Simulation summary

r2SCAN meta-GGA predicts that LaCoSi2 [Cmcm, #63] (element: Co) has an avg. screening shift (Co 2p3/2) of -0.12 eV.
r2SCAN meta-GGA gives SmCoGe2 [Cmcm, #63] (element: Co) an avg. screening shift (Co 2p3/2) of -0.10 eV.